| crystal | symmetry | case | theory | remark | result |
|---|---|---|---|---|---|
| BeSiAsP | Cc | phosphorus-site vacancy (VP), at the chemical potential limit most favorable to the defect | r2SCAN with HSE06 band edges | - | ΔE_f(q = +1) with the Fermi energy at the VBM 1.87 eV; ΔE_f(q = 0) with the Fermi energy at the VBM 2.71 eV; ΔE_f(q = -1) with the Fermi energy at the VBM 4.15 eV |
| ruthenium silicide (Ru4Si3) | Pnma | neutral ruthenium-site vacancy (VRu), Wyckoff 4c, x = 0.35, y = 0.25, z = 0.24, ruthenium-rich | r2SCAN meta-GGA | - | E_form 1.52 eV |
| zirconium copper germanide (ZrCuGe) | Pnma | (210) slab, Ge-terminated, with Zr beneath | r2SCAN meta-GGA | - | WF 4.24 eV |
| CaRu2GeP(101) surface | I4mm | P-terminated, with Ru beneath and, on the other side, Ge-terminated, with Ru beneath | r2SCAN meta-GGA | - | mean surface energy γ 1.75 J m⁻²; average of the principal surface stresses (mean of both faces, tension positive) 1.2 N/m |
| NaPb2IO6(100) surface | P21/c | terminated by half a plane of Na, with O beneath | r2SCAN meta-GGA | - | Δz of surface Na (positive away from the slab center) -0.27 Å |
| Cs2In2(Te4O10)(TeO3)2(11-1) surface | P-1 | O-terminated, with O (out of CsO2), CsO (out of CsO2) and Te beneath | r2SCAN meta-GGA | - | Δz of surface O (positive away from the slab center) 0.00 Å |
| Ca4AsPO | I4mm | phosphorus-site vacancy (VP) | r2SCAN with HSE06 band edges | further charges may be stable | (3+/2+) thermodynamic transition level above the valence band edge 0.25 eV; (3+/2+) thermodynamic transition level below the conduction band edge 1.78 eV; (2+/+) thermodynamic transition level above the valence band edge 1.01 eV; (2+/+) thermodynamic transition level below the conduction band edge 1.01 eV; (+/0) thermodynamic transition level above the valence band edge 2.02 eV; (+/0) thermodynamic transition level below the conduction band edge 0.01 eV |
| Cu2HgSiS4 | Pmn21 | magnesium on the copper site (MgCu) | HSE06 hybrid DFT | further charges may be stable | (+/0) thermodynamic transition level above the valence band edge 1.62 eV; (+/0) thermodynamic transition level below the conduction band edge 0.02 eV |
| Ag2BeSnS4 | I-4 | Be on Sn's site | r2SCAN with HSE06 band edges | further charges may be stable | number of unpaired electrons per defect of charge 0 2; number of unpaired electrons per defect of charge -2 0.00 |
| ScPd0.5Ni1.5Sn | Fm-3m | chemically disordered alloy | r2SCAN meta-GGA | - | alloy formation energy relative to the end members 16.5 meV atom⁻¹; interaction parameter Ω 0.176 eV per shared site; mass per unit volume 8.09 g/cc; relative excess volume V^E/V_Vegard 0.5 % |
| aluminum selenide (Al2Se3) | Cc | arsenic on the selenium site (AsSe), 4a site (0.36, 0.41, 0.12), most favorable growth conditions for the defect | r2SCAN with HSE06 band edges | further charges may be stable | ΔH_f (E_F = E_VBM + E_g/2) 0.45 eV |
| ZnSnAsP | I212121 | antimony on the tin site (SbSn) | DD-RSH-CAM | - | (+/0) thermodynamic transition level above the valence band edge 1.22 eV; (+/0) thermodynamic transition level below the conduction band edge 0.00 eV |
| high-temperature monoclinic BiPO4 | - | fluorine on the oxygen site (FO), atomic position 2e: 0.37, 0.25, 0.6 | DD-RSH-CAM | - | (+/−) thermodynamic transition level above the valence band edge 5.01 eV; (+/−) thermodynamic transition level below the conduction band edge 1.55 eV |
| hafnium zirconium oxide (HfZrO4) | Pc | tantalum on the hafnium site complexed with a hafnium-site vacancy (TaHf–VHf), ordered alloy structure | r2SCAN meta-GGA | Ta_Hf–v_Hf(-4) may not be converged; Ta_Hf–v_Hf(-5) may not be converged | (4−/5−) thermodynamic transition level above the valence band edge 4.61 eV |
| La-Co compound LaCo5 | Imma | (110) slab, Co-terminated, with Co and LaCo2 beneath | r2SCAN meta-GGA | - | WF 3.89 eV |
| C3H12NNaO8P2(010) surface | P-1 | O-terminated, with H beneath, from the bulk band edges | r2SCAN+rVV10 | - | conduction band minimum below the vacuum level 1.59 eV |
| Rb3Ac2BiS6 | C2/m | Ba on Rb's site, site 4g at 0 0.33 0 | HSE06 hybrid DFT | further charges may be stable | (+/−) thermodynamic transition level above the valence band edge 3.01 eV; (+/−) thermodynamic transition level below the conduction band edge 0.75 eV |
| Zr-Co-In compound Zr4Co2In5 | P2/m | (10-1) slab, In-terminated, with In beneath | r2SCAN meta-GGA | - | Δz of surface In (positive away from the slab center) -0.04 Å |
| delta-WN | - | dilute scandium on the tungsten site (ScW) | r2SCAN meta-GGA | - | solution energy E_sol at solute saturation -1.52 eV; misfit volume ΔV 0.9 Å³ per solute atom |
| Cu3V2O9(O2) | C2/m | (100) slab, terminated by 2 O, with 4 Cu beneath, from the bulk band edges | HSE06 hybrid DFT | - | ionization potential (IP) 6.57 eV |
| lead niobium sulfide (PbNb3S6) | P63/mcm | (10-11) slab, Nb-terminated, with S, S, Nb, S and S beneath | r2SCAN meta-GGA | - | WF 4.31 eV |
| Cd0.371Zn0.629Se | F-43m | random alloy | r2SCAN+rVV10 | - | formation energy -0.78 eV per atom |
| Cu6Zn3As4S12 | R3 | copper-site vacancy (VCu), 9b (0.04, 0.59, 0) | HSE06 hybrid DFT | - | (0/−) thermodynamic transition level above the valence band edge 0.07 eV; (0/−) thermodynamic transition level below the conduction band edge 1.57 eV |
| beta-Si3N4 | P63/m | Ge on Si's site next to P on Si's site | r2SCAN meta-GGA | Ge_Si–P_Si(-3) has rearranged away from the named sites; some electrons of Ge_Si–P_Si(-3) may be the host's own | metastable (2−/3−) thermodynamic transition level above the valence band edge 4.07 eV |
| c-In2O3 | - | silicon on the indium site complexed with silicon on the indium site (SiIn–SiIn) | PBE0 | - | (3+/2+) thermodynamic transition level above the valence band edge 0.66 eV |
| MgSeO3 | Pnma | magnesium interstitial migration, ion charge: 2, path: the easiest | HSE06 on a learned potential's paths | - | barrier height for migration 0.49 eV |
| barium silver oxide (BaAg2O2) | I41/amd | silver-on-barium antisite (AgBa) | r2SCAN with HSE06 band edges | further charges may be stable | full width at half maximum of the emission band at 300 K for hole capture at charge -3 0.43 eV |
| Cu2ZnGeTe4(112) surface | I-4 | Cu2ZnGe-terminated, with 4 Te beneath | r2SCAN+rVV10 | - | WF 4.45 eV |
| Y2MoO3(SeO3)3 | P-1 | zirconium on the yttrium site (ZrY), 2i site at (0.2, 0.18, 0.17) | r2SCAN with HSE06 band edges | further charges may be stable | (+/0) thermodynamic transition level above the valence band edge 3.21 eV; (+/0) thermodynamic transition level below the conduction band edge 0.98 eV |
| cadmium zinc selenide (Cd4ZnSe5) | R3m | selenium-on-zinc antisite (SeZn), at the chemical potential limit most favorable to the defect | r2SCAN+rVV10 with HSE06 band edges | - | ΔE_f(q = +2) with the Fermi energy at the VBM 0.74 eV; ΔE_f(q = +1) with the Fermi energy at the VBM 0.68 eV; ΔE_f(q = 0) with the Fermi energy at the VBM 0.97 eV; ΔE_f(q = -1) with the Fermi energy at the VBM 2.45 eV; ΔE_f(q = -2) with the Fermi energy at the VBM 4.04 eV |
| cadmium zinc telluride (Cd2ZnTe3) | Cc | (101) slab, Te-terminated, with Cd2ZnTe beneath, from the bulk band edges | HSE06 hybrid DFT | - | ionization potential (IP) 5.69 eV |
| cesium europium bromide (CsEuBr3) | Pnma | (100) slab, terminated by 2 Br, with Cs beneath | r2SCAN+rVV10 | - | Δz of surface Br (positive away from the slab center) -0.27 Å |